Calculated properties

| Compound | Case | Theory | Remark | Energy of the 5th of 5 peaks in the oxygen K-edge X-ray absorption spectrum [eV] |
|---|---|---|---|---|
| amorphous InGaZnO₄ (a-InGaZnO₄) | O atom (neighbours Ga at 1.85 Å (which has 4 O), Zn at 1.87 Å (3 O), In at 2.27 Å (6 O), In at 2.39 Å (6 O); 3.02 Å from the defect) at an O vacancy (charge 0; the missing O was bonded to 2 Ga and 1 Zn; nearest metals Ga at 1.6 Å, Ga at 1.6 Å, Zn at 2.0 Å, Zn at 3.8 Å and In at 3.8 Å), 1 eV broadening, energies calibrated against the measured ZnO peak | r2SCAN with a full core hole | such values missed their lab check; a learned potential made the glass | 546.8 |